First-principles data

| compound | symmetry | system | method | remark | result |
|---|---|---|---|---|---|
| silicon carbide (SiC) | F-43m | under uniaxial strain perpendicular to (100), in-plane lattice parameters fixed | r²SCAN | - | stiffness of the softest long-wavelength acoustic wave (at 21% tensile strain) 53.0 GPa; stiffness of the softest long-wavelength acoustic wave (at 30% tensile strain) 24.9 GPa |
| Ag | Fm-3m | in shear on (110) along [001], other stresses relaxed | r²SCAN | past the first instability in r2SCAN | stiffness of the softest long-wavelength acoustic wave (at 17.5% shear strain) -3.1 GPa; stiffness of the softest long-wavelength acoustic wave (at 21% shear strain) -7.4 GPa |
| Ru | Fm-3m | under a constant hydrostatic pressure of 8 GPa, in tension along [100], other stresses relaxed, stress and strain counted from the hydrostatic state | r²SCAN | - | stiffness of the softest long-wavelength acoustic wave (at 7.5% tensile strain) 130.3 GPa |